DFT results

Compound	Case	Theory	Remark	Result
the reaction Co(CH2CHCH2)(CO)* → Co(CO)* + CH2CHCH2* on Si-terminated CoSi2(111)	-	RPBE//rev-vdW-DF2	this method puts whole depositions too far uphill	ΔE of reaction with adsorbates at infinite separation -0.46 eV
transition state in the aqueous cleavage of the Ti-N bond of Ti(NH2)3-NHTi(NH2)3 (a cluster model of a nitrogen-rich nitride of Ti) by acid hydrolysis with H3O⁺	3 further explicit waters, etchant at 1 mol/L, hydrolysis; at this point: Ti-N breaks	ωB97M-V/SMD//B3LYP-D4	-	IAO charge on the central Ti atom 1.37 e; IAO charge on the leaving N -1.03 e
gaseous AlMe3(NCMe)⁻	doublet, anion of: (acetonitrile)trimethylaluminium	ωB97X-D3(BJ)	-	zero point energy (ZPE) 4.098 eV
a single Cu adatom on monolayer MoTe2	-	HSE06//r²SCAN+rVV10	the same calculation in r2SCAN+rVV10 missed its lab check on barriers; the program warned about an electronic state	hopping barrier along the easiest diffusion direction 0.287 eV